DFT results

AuRh2Te4 [#12] by DFT-r2SCAN → V_zz at the Au nucleus -14.8 ×10²¹ V/m², EFG asymmetry parameter η at the Au site 0.04, modulus of the gold nuclear quadrupole coupling e²Qq/h 196 MHz, maximum gold nuclear quadrupole resonance (NQR) frequency 97.8 MHz
Ag2AuSbTe4 [#10] by r²SCAN+rVV10 → V_zz at the Au nucleus -24.1 ×10²¹ V/m², EFG asymmetry parameter η at the Au site 0.05, modulus of the gold nuclear quadrupole coupling e²Qq/h 319 MHz, maximum gold nuclear quadrupole resonance (NQR) frequency 160 MHz
Ta4CrMn [#123] by DFT-r2SCAN → spin-wave stiffness constant D 399 meV Å², exchange stiffness A 0.47 pJ/m
ZrW2O8 [P213], Nb on Zr's site, in the growth that favours it most by r²SCAN with HSE06 band edges → defect formation energy at the valence band maximum (q = +1) -2.96 eV, defect formation energy at the valence band maximum (q = 0) 0.93 eV, defect formation energy at the valence band maximum (q = -1) 5.53 eV, defect formation energy at the valence band maximum (q = -2) 10.64 eV
La6WO12 [R-3], W on La's site by r²SCAN with HSE06 band edges → transition level ε(1+/2+) measured from the VBM 3.61 eV, transition level ε(1+/2+) measured down from the CBM 0.96 eV, transition level ε(0/1+) measured from the VBM 3.81 eV, transition level ε(0/1+) measured down from the CBM 0.76 eV
CoNiPd [I4mm] by r²SCAN + spin-orbit coupling → orbital contribution to the Pd magnetic moment with spins oriented along the c axis 0.030 Bohr magnetons, orbital contribution to the Pd magnetic moment with spins oriented along the a axis 0.025 Bohr magnetons
Ba2Y(CO3)2F3 [Pbcn], Y on Ba's site, in the growth that favours it most by r²SCAN with HSE06 band edges → defect formation energy at mid-gap 1.36 eV
ScGe2(021) (Cmcm) grown on BiScO3(010) (Cc) by r²SCAN+rVV10 → interface dipole 1.17 eV